Calculated properties

A substitutional chlorine impurity at the selenium site (ClSe) (next to 3 W) in TaW3S4Se4 in Pmm2 (1/8 substitution) was studied in MS1 (remark: doubtful: it includes the strain energy of another functional's geometry), where its energy of substitution equals 0.92 eV.
Within BEEF-vdW, a substitutional tin impurity at the aluminum site (SnAl) (site 2 of 2) in Ti4CuAl3 in P4/mmm (1/12 substitution) (remark: doubtful: it includes the strain energy of another functional's geometry) is found to have an energy of substitution of 0.40 eV.